- Ti₂CN [P4/mmm, No. 123], neutral Ti vacancy (next to 2 C and 4 N), simulation box of 32 atoms: GGA-PBEsol average displacement of first-nearest-neighbor atoms away from the defect site 0.068 angstrom, maximum host-atom displacement 0.075 angstrom
- Si₃Ge₂Sn [Imm2, No. 44]: GGA-PBEsol mean atomic volume 23.1 A^3/atom